[r2SCAN+rVV10] clean Cu(111), reaction [C4H9S]* + AlMe3 → Me* + [C4H9S]AlMe2 (AlMe3 = trimethylaluminium) at a full inhibitor layer of butanethiol (bound by BuSH → C4H9S* + ½ H2; 6.1 per nm²), less one molecule per cell,, surface cell area 1.48 nm²: d(Al–S) of the reacting pair at the TS = 3.13 Å, d(Al–C) of the reacting pair at the TS = 3.19 Å, d(C–Cu) of the reacting pair at the TS = 2.09 Å